Simulation summary

MACE-MPA-0 (machine-learned potential) run on A15 Ta3Au [Pm-3n], +1% biaxial strain in the (001) plane, other dimensions held finished: E(ε) − E(0) = 3.987 meV atom⁻¹, ⟨σ_∥⟩ (tension positive) = 3.646 GPa
PBEsol run on hexagonal Cs3AgTe [P63/m, hexagonal], uniaxially strained by -0.5% along [0001] (remark: doubtful) finished: density of states within about 0.2 eV of the Fermi energy = 0.354 states/eV per atom
r2SCAN run on trigonal CsPdO6I [P312, trigonal] finished: minimum optical phonon frequency ω_min at the Γ point (imaginary modes negative) = 52.29 cm⁻¹
PET-MAD-S 1.6 (machine-learned potential) run on MgPb4Se4S [Immm] finished: incompressibility = 50 GPa
r2SCAN0 run on trigonal NaLi2YP2 [P-3m1, trigonal] finished: computed E_g (direct) = 2.989 eV
r2SCAN+rVV10 run on tetragonal Ni5InTe [P4/mmm, tetragonal] finished: density of states within about 0.2 eV of the Fermi energy = 0.563 states/eV per atom
r2SCAN run on CsNaPH [P3m1], at 2 GPa finished: length of lattice vector a = 4.995 Å, c-axis length = 4.600 Å, ρ = 3.138 g cm⁻³, mean nearest-neighbour distance = 2.192 Å, smallest first-neighbour distance of hydrogen = 1.436 Å, maximum first-shell H–neighbour separation r_max = 1.436 Å
PET-OMat-S+D3(BJ) (machine-learned potential) run on hexagonal NaBeBi [P63/mmc, hexagonal] finished: single-crystal elastic constant C44 = 13.67 GPa, Poisson's ratio (Hill) = 0.178, v_L (polycrystal) = 3.604 km/s, polycrystalline shear wave velocity = 2.255 km/s, Debye temperature from elastic wave velocities = 258.2 K
LDA run on orthorhombic ScAuTe3 [Cmc21, orthorhombic] finished: density of states within about 0.2 eV of the Fermi energy = 0.510 states/eV per atom
r2SCAN run on tetragonal SrAgSCl [P4/nmm, tetragonal], uniaxially strained by +1.2% along [001] (remark: without LO-TO splitting) finished: highest-frequency Γ mode without LO–TO splitting = 274 cm⁻¹
MACE-MPA-0 (machine-learned potential) run on tetragonal FeCo2PdN [P4/mmm, tetragonal] (remark: without LO-TO splitting) finished: highest-frequency Γ mode without LO–TO splitting = 421 cm⁻¹
RS-DDH run on Te [P3221] finished: computed E_g (direct) = 1.272 eV [experiment: Te (hexagonal, P3121): band gap 0.34 eV]
r2SCAN run on Sn3Ge2Si7 [Cm] finished: formation energy from the elements = 0.1 eV per atom
r2SCAN+SOC run on orthorhombic Ga2NSb [Pmc21, orthorhombic] finished: density of states within about 0.2 eV of the Fermi energy = 0.163 states/eV per atom
SevenNet-l3i5 (machine-learned potential) run on Ba2CuO2F [R-3m], +2% biaxial strain in the (0001) plane, other dimensions held finished: E(ε) − E(0) = 5.781 meV atom⁻¹, ⟨σ_∥⟩ (tension positive) = 1.965 GPa
r2SCAN+rVV10 run on monoclinic PtSSe [C2/m, monoclinic] finished: formation energy from the elements = -0.5 eV per atom